Calculated properties

## PtNiCo2Hf4 [Pm]
DFT (PBEsol) results
density of states within about 0.2 eV of the Fermi level: 0.691 states/eV per atom